Formula	Symmetry	Functional	Result
K₂Tl₂Te₂Se	C2/m	r²SCAN+rVV10	electrons per atom (filled shells, K 3p) 6.0; band centre from the Fermi level (filled shells, K 3p) -14.38 eV; electrons per atom (filled shells, Tl 6s) 1.6; band centre from the Fermi level (filled shells, Tl 6s) -5.65 eV; electrons per atom (filled shells, Tl 6p) 1.4; electrons per atom (filled shells, Te 5s) 1.8
SrPd2Sb	Pnma	DFT (r2SCAN)	electrons per atom (filled shells, Pd 4d) 9.5; band centre from the Fermi level (filled shells, Pd 4d) -3.01 eV; electrons per atom (filled shells, Sb 5s) 1.6; band centre from the Fermi level (filled shells, Sb 5s) -10.14 eV; electrons per atom (filled shells, Sb 5p) 3.8; band centre from the Fermi level (filled shells, Sb 5p) -3.45 eV
calcite-type InBO₃	R-3c	DFT (r2SCAN)	electrons per atom (filled shells, In 5s) 0.5; band centre from the valence band top (filled shells, In 5s) -5.53 eV; electrons per atom (filled shells, In 5p) 0.7; band centre from the valence band top (filled shells, In 5p) -3.91 eV; electrons per atom (filled shells, B 2p) 1.0; band centre from the valence band top (filled shells, B 2p) -4.38 eV
RbAu2Tl2	C2/m	DFT (r2SCAN)	electrons per atom (filled shells, Rb 4p) 6.0; band centre from the Fermi level (filled shells, Rb 4p) -12.31 eV; electrons per atom (filled shells, Au 5d) 9.7; band centre from the Fermi level (filled shells, Au 5d) -4.31 eV; electrons per atom (filled shells, Tl 6s) 1.7; band centre from the Fermi level (filled shells, Tl 6s) -6.22 eV
Cr₂MnC₂	Cmcm	DFT (r2SCAN)	electrons per atom (filled shells, Cr 3d) 5.1; band centre from the Fermi level (filled shells, Cr 3d) -2.99 eV; electrons per atom (filled shells, Mn 3d) 5.5; band centre from the Fermi level (filled shells, Mn 3d) -3.14 eV; electrons per atom (filled shells, C 2p) 3.3; band centre from the Fermi level (filled shells, C 2p) -5.26 eV
MnCoNi₁₄	Amm2	DFT (r2SCAN)	electrons per atom (filled shells, Mn 3d) 5.7; band centre from the Fermi level (filled shells, Mn 3d) -2.66 eV; electrons per atom (filled shells, Co 3d) 7.7; band centre from the Fermi level (filled shells, Co 3d) -2.81 eV; electrons per atom (filled shells, Ni 3d) 8.8; band centre from the Fermi level (filled shells, Ni 3d) -2.35 eV
MgFeGe₂O₆	C2/c	r²SCAN+U	electrons per atom (filled shells, O 2p) 5.1; band centre from the valence band top (filled shells, O 2p) -4.78 eV
Ba₂CuAu₃Sb₄	P-4m2	r²SCAN+rVV10	electrons per atom (filled shells, Sb 5s) 1.8; band centre from the Fermi level (filled shells, Sb 5s) -9.52 eV; electrons per atom (filled shells, Sb 5p) 3.9; band centre from the Fermi level (filled shells, Sb 5p) -3.24 eV
ScCoIr₂Ga₄	R-3m	DFT (r2SCAN)	electrons per atom (filled shells, Ga 4s) 1.1; band centre from the Fermi level (filled shells, Ga 4s) -7.48 eV; electrons per atom (filled shells, Ga 4p) 2.2; band centre from the Fermi level (filled shells, Ga 4p) -4.25 eV
NaLiYb₂F₈	Cmcm	DFT (r2SCAN)	electrons per atom (filled shells, Yb 5d) 0.9; band centre from the valence band top (filled shells, Yb 5d) -3.76 eV; electrons per atom (filled shells, Yb 4f) 13; band centre from the valence band top (filled shells, Yb 4f) -1.07 eV; electrons per atom (filled shells, F 2p) 5.6; band centre from the valence band top (filled shells, F 2p) -2.91 eV
La₃Ag₂Ga₄	C2/m	DFT (r2SCAN)	electrons per atom (filled shells, La 5d) 2.1; band centre from the Fermi level (filled shells, La 5d) -2.39 eV; electrons per atom (filled shells, La 4f) 0.2; band centre from the Fermi level (filled shells, La 4f) -1.68 eV; electrons per atom (filled shells, Ag 4d) 9.7; band centre from the Fermi level (filled shells, Ag 4d) -5.38 eV
Yb6TeO12	R-3	DFT (r2SCAN)	electrons per atom (filled shells, Te 5p) 1.3; band centre from the valence band top (filled shells, Te 5p) -6.11 eV; electrons per atom (filled shells, O 2p) 4.9; band centre from the valence band top (filled shells, O 2p) -2.77 eV
Rb3Pa2USe6	C2/m	r²SCAN+rVV10	electrons per atom (filled shells, Rb 4p) 6.0; band centre from the Fermi level (filled shells, Rb 4p) -12.63 eV; electrons per atom (filled shells, Pa 6d) 2.5; electrons per atom (filled shells, Pa 5f) 1.9; band centre from the Fermi level (filled shells, Pa 5f) -0.91 eV; electrons per atom (filled shells, U 6d) 2.3
CuAg₁₄In	Amm2	DFT (r2SCAN)	electrons per atom (filled shells, In 5p) 2.8; band centre from the Fermi level (filled shells, In 5p) -3.41 eV
PuCCl	C2/m	r²SCAN+rVV10	electrons per atom (filled shells, Pu 6d) 2.0; electrons per atom (filled shells, Pu 5f) 5.2; band centre from the Fermi level (filled shells, Pu 5f) -1.40 eV; electrons per atom (filled shells, C 2p) 2.9; electrons per atom (filled shells, Cl 3p) 5.2; band centre from the Fermi level (filled shells, Cl 3p) -4.77 eV
AgMnI₄	I-4	r²SCAN+U+rVV10	electrons per atom (filled shells, Ag 4d) 9.8; band centre from the Fermi level (filled shells, Ag 4d) -3.12 eV; electrons per atom (filled shells, Mn 3d) 5.3; band centre from the Fermi level (filled shells, Mn 3d) -3.87 eV; electrons per atom (filled shells, I 5p) 5.4; band centre from the Fermi level (filled shells, I 5p) -1.81 eV
Ni₃AuBi₈	R-3	DFT (r2SCAN)	electrons per atom (filled shells, Ni 3d) 8.9; band centre from the Fermi level (filled shells, Ni 3d) -1.96 eV; electrons per atom (filled shells, Au 5d) 9.6; band centre from the Fermi level (filled shells, Au 5d) -4.96 eV; electrons per atom (filled shells, Bi 6s) 1.9; band centre from the Fermi level (filled shells, Bi 6s) -11.01 eV
Y₂Pt₄Al₃Sn	P-4m2	DFT (r2SCAN)	electrons per atom (filled shells, Y 4d) 1.9; band centre from the Fermi level (filled shells, Y 4d) -2.66 eV; electrons per atom (filled shells, Pt 5d) 9.0; band centre from the Fermi level (filled shells, Pt 5d) -4.01 eV; electrons per atom (filled shells, Al 3p) 2.3; band centre from the Fermi level (filled shells, Al 3p) -3.59 eV
UCoAl	P-62m	DFT (r2SCAN)	electrons per atom (filled shells, U 6d) 3.1; band centre from the Fermi level (filled shells, U 6d) -2.65 eV; electrons per atom (filled shells, U 5f) 2.9; band centre from the Fermi level (filled shells, U 5f) -0.92 eV; electrons per atom (filled shells, Co 3d) 7.8; band centre from the Fermi level (filled shells, Co 3d) -2.01 eV
Y₂CoZn	Amm2	DFT (r2SCAN)	electrons per atom (filled shells, Y 4d) 2.3; band centre from the Fermi level (filled shells, Y 4d) -1.58 eV; electrons per atom (filled shells, Co 3d) 7.9; band centre from the Fermi level (filled shells, Co 3d) -1.85 eV; electrons per atom (filled shells, Zn 3d) 9.9; band centre from the Fermi level (filled shells, Zn 3d) -7.40 eV
Ba₂MgAg₃Zn₄	P-4m2	DFT (r2SCAN)	electrons per atom (filled shells, Ba 5p) 6.0; band centre from the Fermi level (filled shells, Ba 5p) -13.86 eV; electrons per atom (filled shells, Ag 4d) 9.9; band centre from the Fermi level (filled shells, Ag 4d) -5.10 eV; electrons per atom (filled shells, Zn 3d) 10; band centre from the Fermi level (filled shells, Zn 3d) -7.47 eV
AuInI₄	I-4	r²SCAN+rVV10	electrons per atom (filled shells, Au 5d) 9.8; band centre from the valence band top (filled shells, Au 5d) -2.44 eV; electrons per atom (filled shells, In 5s) 1.1; band centre from the valence band top (filled shells, In 5s) -6.33 eV; electrons per atom (filled shells, In 5p) 1.6; electrons per atom (filled shells, I 5p) 5.2
C₁₂H₂₄N₆O₆S₄	P-1	r²SCAN+rVV10	electrons per atom (filled shells, C 2p) 2.7; band centre from the valence band top (filled shells, C 2p) -5.08 eV; electrons per atom (filled shells, H 1s) 0.6; band centre from the valence band top (filled shells, H 1s) -6.84 eV; electrons per atom (filled shells, O 2p) 4.9; band centre from the valence band top (filled shells, O 2p) -3.59 eV
C15H16N2O3	P-1	r²SCAN+rVV10	electrons per atom (filled shells, C 2p) 2.7; band centre from the valence band top (filled shells, C 2p) -4.86 eV; electrons per atom (filled shells, H 1s) 0.6; band centre from the valence band top (filled shells, H 1s) -6.07 eV; electrons per atom (filled shells, O 2p) 4.5; band centre from the valence band top (filled shells, O 2p) -3.32 eV